YH2Cl (space group No. 191), (11-20) surface, 15.2 Å film by SCAN (remark: doubtful: it includes the strain energy of another functional's geometry) => surface formation energy 0.58 J/m²
IrBiSb (space group No. 14), (100) surface, 12.2 Å film by rev-vdW-DF2 (remark: doubtful: it includes the strain energy of another functional's geometry) => surface formation energy 1.01 J/m²
EuCrO3 (space group Pnma), (100) surface, 8.1 Å film by r²SCAN (remark: not the ground state) => surface formation energy 1.43 J/m²
HfCo2Ga5 (space group No. 139), (100) surface, 9.8 Å film by MACE-MPA-0 (machine-learned potential) => surface formation energy 1.41 J/m²
Cs2CuAuBr6 (space group No. 139), (100) surface, 3.8 Å film by r²SCAN => surface formation energy 0.16 J/m²
BiGaO3 (space group Pcca), (001) surface, 5.0 Å film by HSE06 => surface formation energy 0.94 J/m²
Sr3InAlSi2 (space group No. 44), (010) surface, 9.5 Å film by LDA (remark: doubtful: it includes the strain energy of another functional's geometry) => surface formation energy 1.03 J/m²
BaNi2Si (space group No. 59), (100) surface, 10.0 Å film by PBEsol => surface formation energy 1.22 J/m²